{"compound": "tetragonal C2CuNa", "space_group": "P4/mmm, tetragonal", "system": "+2% equibiaxial strain in (110), other strain components zero", "method": "PET-OMAD-S (machine-learned potential)", "total energy per atom referenced to zero strain [meV/atom]": 10.18, "mean biaxial stress (tension positive) [GPa]": 4.538}
{"compound": "InTe", "space_group": "R3m", "system": "-3% biaxial strain in the (0001) plane", "method": "PET-MAD-S 1.6+D3(BJ) (machine-learned potential)", "total energy per atom referenced to zero strain [meV/atom]": 14.49, "mean biaxial stress (tension positive) [GPa]": -2.303}
{"compound": "rhombohedral CdS2Te3Zn4", "space_group": "R3m, rhombohedral", "system": "+1.6% equibiaxial strain in (10-10), other strain components zero", "method": "MACE-MPA-0+D3(BJ) (machine-learned potential)", "total energy per atom referenced to zero strain [meV/atom]": 4.902, "mean biaxial stress (tension positive) [GPa]": 1.825}
{"compound": "tetragonal silver gallium oxide (AgGaO2)", "space_group": "I-42d, tetragonal", "system": "uniaxial strain ε = -1.2% along [110]", "method": "r2SCAN meta-GGA", "total energy per atom referenced to zero strain [meV/atom]": 0.477, "uniaxial stress (+ tensile, − compressive) [GPa]": -0.944}
{"compound": "tetragonal GeSi5", "space_group": "I-4m2, tetragonal", "system": "uniaxial strain ε = -2.4% along [001]", "method": "rev-vdW-DF2", "total energy per atom referenced to zero strain [meV/atom]": 4.279, "uniaxial stress (+ tensile, − compressive) [GPa]": -2.679}
{"compound": "orthorhombic GaInS3", "space_group": "Cmc21, orthorhombic", "system": "under biaxial strain of -0.75% in the (010) plane", "method": "rVV10", "total energy per atom referenced to zero strain [meV/atom]": 0.969, "mean biaxial stress (tension positive) [GPa]": -0.900}
{"compound": "tetragonal CuGaMg4", "space_group": "I422, tetragonal", "system": "under biaxial strain of +1.5% in the (100) plane", "method": "PET-MAD-S 1.6 (machine-learned potential)", "total energy per atom referenced to zero strain [meV/atom]": 1.850, "mean biaxial stress (tension positive) [GPa]": 1.010}
{"compound": "tetragonal InN3Sc2", "space_group": "I4/mmm, tetragonal", "system": "under biaxial strain of +1.5% in the (001) plane", "method": "PET-MAD-S 1.6 (machine-learned potential)", "total energy per atom referenced to zero strain [meV/atom]": 5.623, "mean biaxial stress (tension positive) [GPa]": 4.915}
{"compound": "tetragonal AgIn2PSe2", "space_group": "I-4m2, tetragonal", "system": "under biaxial strain of +1% in the (001) plane", "method": "DFT (PBEsol)", "total energy per atom referenced to zero strain [meV/atom]": 0.922, "mean biaxial stress (tension positive) [GPa]": 0.550}
{"compound": "InAl4P5", "space_group": "R3m", "system": "+0.5% biaxial strain in the (0001) plane", "method": "r2SCAN meta-GGA", "total energy per atom referenced to zero strain [meV/atom]": 0.621, "mean biaxial stress (tension positive) [GPa]": 0.931}
{"compound": "monoclinic Hf3O8Ti", "space_group": "C2/m, monoclinic", "system": "under biaxial strain of -2.4% in the (001) plane", "method": "r2SCAN meta-GGA", "total energy per atom referenced to zero strain [meV/atom]": 14.07, "mean biaxial stress (tension positive) [GPa]": -7.824}
{"compound": "InGa3P3As", "space_group": "Amm2", "system": "+1% uniaxial strain along [001], other dimensions held", "method": "GFN1-xTB (tight binding)", "total energy per atom referenced to zero strain [meV/atom]": 0.702, "uniaxial stress (+ tensile, − compressive) [GPa]": 0.969}
{"compound": "trigonal Si3Sn", "space_group": "P3m1, trigonal", "system": "under biaxial strain of +0.75% in the (0001) plane", "method": "GFN1-xTB (tight binding)", "total energy per atom referenced to zero strain [meV/atom]": 1.105, "mean biaxial stress (tension positive) [GPa]": 1.018}
{"compound": "rhombohedral Cu3Rh2", "space_group": "R-3m, rhombohedral", "system": "+1.5% equibiaxial strain in (0001), other strain components zero", "method": "PET-MAD-S 1.6 (machine-learned potential)", "total energy per atom referenced to zero strain [meV/atom]": 6.794, "mean biaxial stress (tension positive) [GPa]": 5.549}
{"compound": "trigonal C3GeMoTi", "space_group": "P3m1, trigonal", "system": "under biaxial strain of -0.8% in the (0001) plane", "method": "PET-MAD-S 1.6 (machine-learned potential)", "total energy per atom referenced to zero strain [meV/atom]": 1.155, "mean biaxial stress (tension positive) [GPa]": -1.978}
{"compound": "hexagonal Al4C4Si", "space_group": "P63mc, hexagonal", "system": "uniaxial strain ε = +2.25% along [11-20]", "method": "r2SCAN meta-GGA", "total energy per atom referenced to zero strain [meV/atom]": 5.744, "uniaxial stress (+ tensile, − compressive) [GPa]": 7.194}